First-principles data

Within DFT (r2SCAN), AuAg2SbS4 (space group Pmn21, no. 31) is found to have an average Bader volume of Ag of 21.2 Å3, an average Bader volume of Au of 26.5 Å3, an average Bader volume of Sb of 20.1 Å3 and an average Bader volume of S of 25.6 Å3.
AuEr (space group Cmcm, no. 63) was studied in DFT (r2SCAN), where its average Bader volume of Er equals 16.3 Å3 and its average Bader volume of Au equals 29.3 Å3.